First-principles data

1. aqueous cleavage of the Si-Si bond of Si(OSiH3)(SiH3)(OH)-SiH3 (a cluster model of silicon with oxygen) by HF, 3 extra explicit H2O, [etchant] = 1 M, associative pathway: r2SCAN-D4/SMD//B3LYP-D4 (remark: this method missed its lab check; in ωB97M-V/SMD it lies below a neighboring minimum, so is no barrier from that side) G(TS1) − ΣG(isolated reactants) at 25 °C (Si–F bond formation and 2 H transfers) 39.3 kJ/mol
2. breaking of the silicon–silicon bond in Si(SiH3)F2-SiH3 (a molecular model of silicon) by the F⁻ anion with the NH4⁺ cation in water, extra explicit H2O: 3, etchant: 1 mol/L, preassociated, mechanism: associative: LC-ωPBE-D3(BJ)/SMD//B3LYP-D4 (remark: this method missed its lab check; no saddle was found, so a constrained structure stands in for it) first transition-state free energy referenced to the reactants at infinite separation (silicon–fluorine bond formation, 25 °C) 26.9 kJ/mol
3. rupture of the silicon–carbon bond of the low-k organosilicate model compound SiF3-CH3 by the F⁻ anion in an aqueous medium, 1 further explicit water, etchant at 1 mol/L, associative path: DLPNO-CCSD(T)/CBS//B3LYP-D4 plus ωB97M-V/SMD solvation (remark: this method missed its lab check; no saddle was found, so a constrained structure stands in for it; in ωB97M-V/SMD it lies below a neighboring minimum, so is no barrier from that side; with so few waters the separated reactants lie too high, so the etchant seems too reactive) first transition-state free energy referenced to the reactants at infinite separation (silicon–fluorine bond formation, 25 °C) 27.0 kJ/mol
4. reaction in which aqueous F⁻ cleaves the Si-H bond of SiHF2-H, 3 extra explicit H2O, [etchant] = 1 M, associative pathway: ωB97M-V/C-PCM//B3LYP-D4 (remark: this method missed its lab check; no saddle was found, so a constrained structure stands in for it) first transition-state free energy referenced to the reactants at infinite separation (silicon–fluorine bond formation, 25 °C) 33.5 kJ/mol
5. Ge-Ge scission by HF2⁻(aq) (Ge model cluster: Ge(GeH3)2F-GeH3), 3 extra explicit H2O, [etchant] = 1 M, associative pathway: ωB97M-V/SMD//B3LYP-D4 (remark: this method missed its lab check; no saddle was found, so a constrained structure stands in for it) first transition-state free energy referenced to the reactants at infinite separation (germanium–fluorine bond formation, 25 °C) 46.4 kJ/mol
6. aqueous-phase Ge–H bond breaking induced by OH⁻ in the Ge(SiH3)F2–H cluster representing SiGe, 3 extra explicit H2O, [etchant] = 1 M, associative pathway: PBE0-D3(BJ)/SMD//B3LYP-D4 (remark: this method missed its lab check; no saddle was found, so a constrained structure stands in for it) G(TS1) − G(separated reactants) for Ge–O bond formation with H transfer at 25 °C 34.8 kJ/mol, free energy of the second transition state (Ge–H bond breaking) relative to the isolated reactants at 25 °C 79.3 kJ/mol
7. aqueous cleavage of the Si-H bond of Si(OH)-H on an edge of a ten-atom cage cut from silicon and capped with H, as on a (100) face (a cluster model of silicon) by water, in neat water with 3 additional explicit waters, associative route: r2SCAN-D4/SMD//B3LYP-D4 (remark: this method missed its lab check; in ωB97M-V/SMD it lies below a neighboring minimum, so is no barrier from that side) G(TS1) − ΣG(isolated reactants) at 25 °C (Si–O bond formation and 2 H transfers) 69.0 kJ/mol
8. breaking of the Y-O bond in a cluster model of Y2O3, Y(OH)2(H2O)-OY(OH)2(H2O), on reaction with H3PO4 in the aqueous phase, 3 additional explicit water molecules, 1 M etchant, pathway in which the metal first binds the incoming group: ωB97M-V/C-PCM//B3LYP-D4 (remark: this method missed its lab check; no saddle was found, so a constrained structure stands in for it; in ωB97M-V/SMD it lies below a neighboring minimum, so is no barrier from that side; includes the metal's uptake of water; the metal may hold too few waters; forms with a further bridge, which can be much lower, were left out) first transition-state free energy referenced to the reactants at infinite separation (yttrium–oxygen bond formation, 25 °C) -120.3 kJ/mol
9. breaking of the Si-O bond in a cluster model of SiO2, Si(OH)3-OSiH3, by aqueous H2O2 along a pathway that preserves the latter's O-O bond, 3 extra explicit H2O, [etchant] = 1 M, associative pathway: ωB97M-V/C-PCM//B3LYP-D4 (remark: this method missed its lab check; in ωB97M-V/SMD it lies below a neighboring minimum, so is no barrier from that side) G(TS1) − G(separated reactants) for Si–O bond formation with H transfer at 25 °C 70.2 kJ/mol
10. oxidation of the Si–H bond in the silicon cluster model Si(SiH3)2F–H by HO2⁻ in aqueous solution, 3 additional explicit water molecules, 1 M etchant, stepwise oxidation: r2SCAN-D4/SMD//B3LYP-D4 (remark: this method missed its lab check; no saddle was found, so a constrained structure stands in for it) first transition-state free energy referenced to the reactants at infinite separation (silicon–oxygen bond formation, 25 °C) 17.1 kJ/mol
11. the aqueous cleavage of the Ge-H bond of Ge(GeH3)F2-H (a cluster model of germanium) by F⁻, 3 further explicit waters, etchant at 1 mol/L, associative path: ωB97M-V/SMD//B3LYP-D4 (remark: this method missed its lab check; no saddle was found, so a constrained structure stands in for it; in ωB97M-V/SMD it lies below a neighboring minimum, so is no barrier from that side) first transition-state free energy referenced to the reactants at infinite separation (germanium–fluorine bond formation, 25 °C) 32.8 kJ/mol
12. aqueous cleavage of the Si-H bond of Si(OSiH3)2(SiH3)-H (a cluster model of silicon's native oxide) by F⁻, 3 extra explicit H2O, [etchant] = 1 M, associative pathway: ωB97M-V/C-PCM//B3LYP-D4 (remark: this method missed its lab check; no saddle was found, so a constrained structure stands in for it) first transition-state free energy referenced to the reactants at infinite separation (silicon–fluorine bond formation, 25 °C) 50.7 kJ/mol